First-principles data

Compound, Functional, Interface energy [J/m²]
"Sc5Si3 on Si (110), with segregated Ga", r²SCAN, 0.55
Er on AlP (001), r²SCAN, -1.59